Computed values

With r2SCAN+rVV10 shifted to the HSE06 gap, we obtain for C13H16N4OS in P-1 an optical absorption edge at 1 μm⁻¹ (direct transitions only) of 3.32 eV, a calculated absorption threshold measured from the band-gap energy of 0.19 eV, an optical absorption edge at 10 μm⁻¹ (direct transitions only) of 3.84 eV, a direct optical absorption coefficient α at λ = 589 nm of 0.00 per μm and an ideal solar cell efficiency for a 0.5 μm thick absorber with direct absorption only of 2.3 %. With r2SCAN+rVV10 shifted to the HSE06 gap, we obtain for scandium(III) sulfide in R-3m an optical absorption edge at 1 μm⁻¹ (direct transitions only) of 3.26 eV, a calculated absorption threshold measured from the band-gap energy of 0.65 eV, an optical absorption edge at 10 μm⁻¹ (direct transitions only) of 3.37 eV, a direct optical absorption coefficient α at λ = 589 nm of 0.00 per μm and an ideal solar cell efficiency for a 0.5 μm thick absorber with direct absorption only of 1.9 %. With r2SCAN shifted to the HSE06 gap, we obtain for SrCl2F2 in C2/m an optical absorption edge at 1 μm⁻¹ (direct transitions only) of 5.03 eV, a calculated absorption threshold measured from the band-gap energy of 0.53 eV, an optical absorption edge at 10 μm⁻¹ (direct transitions only) of 6.19 eV, a direct optical absorption coefficient α at λ = 589 nm of 0.00 per μm and an ideal solar cell efficiency for a 0.5 μm thick absorber with direct absorption only of 0.0 %. With r2SCAN shifted to the HSE06 gap, we obtain for La3Ge6N11 in P4bm an optical absorption edge at 1 μm⁻¹ (direct transitions only) of 4.52 eV, a calculated absorption threshold measured from the band-gap energy of 0.26 eV, an optical absorption edge at 10 μm⁻¹ (direct transitions only) of 4.80 eV, a direct optical absorption coefficient α at λ = 589 nm of 0.00 per μm and an ideal solar cell efficiency for a 0.5 μm thick absorber with direct absorption only of 0.0 %.